[SCAN+rVV10] F2HNa in Pnnm, mercury-on-sodium substitution (Hg(Na)), 1 of 8 replaced (remark: doubtful: it includes the strain energy of another functional's geometry): substitution energy = 5.1 eV
[r²SCAN] Ba2LaO6Ru in R-3, titanium-on-lanthanum substitution (Ti(La)), 1 of 4 replaced (remark: not the ground state): substitution energy = 0.7 eV
[DFT-LDA] chalcopyrite P2SnZn in I-42d, hafnium-on-zinc substitution (Hf(Zn)), 1 of 8 replaced (remark: doubtful: it includes the strain energy of another functional's geometry): substitution energy = 0.8 eV
[GAM] ZnIn3AsTe4 in P1, Sb substituting for Zn, 1 in 4 (remark: doubtful: it includes the strain energy of another functional's geometry): substitution energy = 1.9 eV
[HSE] ordered Zr0.6Ti0.4N in C2/m, tungsten-on-zirconium substitution (W(Zr)) (site 1 of 2), 1 of 15 replaced: substitution energy = 3.7 eV
[PET-OMat-S (machine-learned potential)] ordered In1.5Al0.5Se3 in Cm, zirconium-on-indium substitution (Zr(In)) (4-fold site), 1 of 12 replaced (remark: doubtful: it includes the strain energy of another functional's geometry): substitution energy = -2.0 eV
[MACE-MPA-0 (machine-learned potential)] orthorhombic GeN2Zn in Pna21, silver-on-zinc substitution (Ag(Zn)), 1 of 8 replaced: substitution energy = 2.6 eV
[r²SCAN] CuPtSn2Zn3 in P63/mmc, magnesium-on-tin substitution (Mg(Sn)), 1 of 12 replaced (remark: doubtful): substitution energy = -0.9 eV
[rVV10] BiGaNi5 in P4/mmm, tin-on-bismuth substitution (Sn(Bi)), 1 of 4 replaced (remark: doubtful: it includes the strain energy of another functional's geometry): substitution energy = -0.7 eV
[r2SCAN-L] NbIr in P4/mmm, Y substituting for Ir, 1 in 16 (remark: doubtful: it includes the strain energy of another functional's geometry): substitution energy = 2.3 eV
[HSE] breyite (CaSiO3) in P-1, Sc substituting for Ca (site 1 of 3), 1 in 6: substitution energy = 1.5 eV
[HSE] BaBi2O6 in Fddd, Mo substituting for Bi, 1 in 8 (remark: doubtful: it includes the strain energy of another functional's geometry): substitution energy = -4.2 eV
[GGA-PBEsol] PtRhSi in F-43m, iron-on-platinum substitution (Fe(Pt)), 1 of 8 replaced: substitution energy = 1.7 eV
[PET-MAD-S 1.6 (machine-learned potential)] CrFeW in Imma, niobium-on-tungsten substitution (Nb(W)), 1 of 12 replaced: substitution energy = -0.2 eV
[AM05] Al4Ir3Rh in I4/mmm, germanium-on-aluminum substitution (Ge(Al)), 1 of 16 replaced (remark: doubtful: it includes the strain energy of another functional's geometry): substitution energy = 2.1 eV
[TM] Ca8As5P in I-4, Ge substituting for As (site 1 of 2), 1 in 10 (remark: doubtful: it includes the strain energy of another functional's geometry): substitution energy = 1.5 eV